{"compound": "sodium copper zinc fluoride (Na2CuZnF8)", "space_group": "No. 65", "method": "r²SCAN", "mean Bader charge (Na) [e]": 0.91, "mean Bader charge (Cu) [e]": 1.80, "mean Bader charge (Zn) [e]": 1.67, "mean Bader charge (F) [e]": -0.66}
{"compound": "intermetallic Zr2TiGa", "space_group": "No. 123", "method": "r²SCAN", "mean Bader charge (Zr) [e]": 0.60, "mean Bader charge (Ti) [e]": 0.40, "mean Bader charge (Ga) [e]": -1.60}
{"compound": "barium hafnium nitride (Ba7HfN6)", "space_group": "No. 60", "method": "r²SCAN", "mean Bader charge (Ba) [e]": 1.27, "mean Bader charge (Hf) [e]": 2.12, "mean Bader charge (N) [e]": -1.84}
{"compound": "Cs2HgBr4", "space_group": "P21/c", "method": "r²SCAN+rVV10", "mean Bader charge (Cs) [e]": 0.86, "mean Bader charge (Hg) [e]": 0.65, "mean Bader charge (Br) [e]": -0.59}
{"compound": "intermetallic TaNiPd", "space_group": "No. 63", "method": "r²SCAN", "mean Bader charge (Ta) [e]": 1.20, "mean Bader charge (Ni) [e]": -0.65, "mean Bader charge (Pd) [e]": -0.55}
{"compound": "manganese scandium indium telluride (MnScInTe3)", "space_group": "No. 11", "method": "r²SCAN+rVV10", "mean Bader charge (Mn) [e]": 0.85, "mean Bader charge (Sc) [e]": 1.68, "mean Bader charge (In) [e]": 0.58, "mean Bader charge (Te) [e]": -1.04}
{"compound": "C14H12F2N6O2S", "space_group": "No. 2", "method": "r²SCAN+rVV10", "mean Bader charge (C) [e]": 0.44, "mean Bader charge (H) [e]": 0.14, "mean Bader charge (O) [e]": -1.37, "mean Bader charge (N) [e]": -1.15, "mean Bader charge (S) [e]": 3.26, "mean Bader charge (F) [e]": -0.69}
{"compound": "C16H10CuF6N2O2", "space_group": "No. 2", "method": "r²SCAN+rVV10", "mean Bader charge (N) [e]": -1.30, "mean Bader charge (H) [e]": 0.08, "mean Bader charge (Cu) [e]": 1.17, "mean Bader charge (C) [e]": 0.44, "mean Bader charge (O) [e]": -1.20, "mean Bader charge (F) [e]": -0.68}
{"compound": "barium copper fluoride (BaCu2F8)", "space_group": "No. 82", "method": "r²SCAN", "mean Bader charge (Ba) [e]": 1.79, "mean Bader charge (Cu) [e]": 1.58, "mean Bader charge (F) [e]": -0.62}
{"compound": "lithium strontium ruthenium oxide (LiSrRu2O8)", "space_group": "No. 12", "method": "r²SCAN", "mean Bader charge (Li) [e]": 0.92, "mean Bader charge (Sr) [e]": 1.70, "mean Bader charge (Ru) [e]": 2.20, "mean Bader charge (O) [e]": -0.88}
{"compound": "potassium silver lead chloride (K2AgPbCl5)", "space_group": "No. 36", "method": "r²SCAN+rVV10", "mean Bader charge (K) [e]": 0.86, "mean Bader charge (Ag) [e]": 0.55, "mean Bader charge (Pb) [e]": 1.31, "mean Bader charge (Cl) [e]": -0.72}
{"compound": "intermetallic Na2MgZnBi2", "space_group": "No. 72", "method": "r²SCAN+rVV10", "mean Bader charge (Na) [e]": 0.82, "mean Bader charge (Mg) [e]": 1.52, "mean Bader charge (Zn) [e]": 0.16, "mean Bader charge (Bi) [e]": -1.66}
{"compound": "CsKGeF6", "space_group": "No. 149", "method": "r²SCAN", "mean Bader charge (Cs) [e]": 0.96, "mean Bader charge (K) [e]": 0.91, "mean Bader charge (Ge) [e]": 2.79, "mean Bader charge (F) [e]": -0.78}
{"compound": "intermetallic La3Ga2Al4", "space_group": "No. 12", "method": "r²SCAN", "mean Bader charge (La) [e]": 1.42, "mean Bader charge (Ga) [e]": -1.98, "mean Bader charge (Al) [e]": -0.07}
{"compound": "Sc2O2Se", "space_group": "No. 164", "method": "r²SCAN", "mean Bader charge (Sc) [e]": 2.00, "mean Bader charge (O) [e]": -1.37, "mean Bader charge (Se) [e]": -1.26}
{"compound": "protactinium plutonium vanadium oxide (PaPuV2O8)", "space_group": "No. 1", "method": "r²SCAN+U", "mean Bader charge (Pa) [e]": 3.01, "mean Bader charge (Pu) [e]": 2.54, "mean Bader charge (V) [e]": 2.09, "mean Bader charge (O) [e]": -1.22}